{"compound": "PtSSe", "system": "two-dimensional structure", "method": "DFT (r2SCAN)", "E_vac − E_VBM [eV]": 6.17}
{"compound": "HfSn2S5Se", "system": "two-dimensional structure, +2.4% biaxial strain in its plane", "method": "WC", "E_vac − E_VBM [eV]": 6.28}
{"compound": "WSe2 (tungsten(IV) selenide)", "system": "two-dimensional structure, on the lattice of WS2", "method": "DFT-PBE", "E_vac − E_VBM [eV]": 4.89}
{"compound": "Sn2PtS3Se3", "system": "two-dimensional structure", "method": "rVV10", "remark": "doubtful", "E_vac − E_VBM [eV]": 5.75}
{"compound": "GeBiSbTe4", "system": "two-dimensional structure", "method": "hybrid DFT (HSE06)", "remark": "doubtful", "E_vac − E_VBM [eV]": 5.33}
{"compound": "WMoO6", "system": "sheet", "method": "PBEsol+U", "remark": "doubtful", "E_vac − E_VBM [eV]": 8.20}
{"compound": "TlGaS2 (thallium thiogallate)", "system": "two-dimensional structure, +2% biaxial strain in its plane", "method": "DFT (LDA)", "remark": "doubtful", "E_vac − E_VBM [eV]": 6.81}
{"compound": "Hf4N4Cl3Br", "system": "sheet", "method": "hybrid DFT (HSE06)", "remark": "doubtful", "E_vac − E_VBM [eV]": 6.87}
{"compound": "WMoS4", "system": "two-dimensional structure", "method": "r2SCAN+SOC", "E_vac − E_VBM [eV]": 5.92}
{"compound": "GaSe", "system": "sheet", "method": "DFT-PBEsol", "E_vac − E_VBM [eV]": 5.85}
{"compound": "Bi2Sb2SeTe5", "system": "two-dimensional structure, +1.5% uniaxial strain along a shortest lattice vector", "method": "RPBE", "E_vac − E_VBM [eV]": 5.12}
{"compound": "SnScSbTe4", "system": "two-dimensional structure", "method": "HSEsol", "remark": "doubtful", "E_vac − E_VBM [eV]": 4.72}